hydroxylated α-cristobalite SiO2(101) (single silanols, 4.9 OH/nm²), reaction O-SiHCl2* + NH3 → O-SiCl2(NH2)* + H2 (co-reactant's ligand exchange; following O-H* + SiHCl3 → O-SiHCl2* + HCl; the grafted Si is bonded to one O of the surface), 1.63 nm² cell; transition-state theory on HSE06-D3(BJ)//r2SCAN+rVV10 (remark: r2SCAN+rVV10 missed its lab check on barriers); common logarithm of the reaction rate in s⁻¹ per open site under 1 Torr of reactant gas at 100 °C: -8.9; common logarithm of the reaction rate in s⁻¹ per open site under 1 Torr of reactant gas at 200 °C: -6.9; common logarithm of the reaction rate in s⁻¹ per open site under 1 Torr of reactant gas at 300 °C: -5.5; common logarithm of the reaction rate in s⁻¹ per open site under 1 Torr of reactant gas at 400 °C: -4.6; lg(k/s⁻¹) for passage over the barrier from the adsorbed state at 100 °C: -5.9; lg(k/s⁻¹) for passage over the barrier from the adsorbed state at 200 °C: -2.1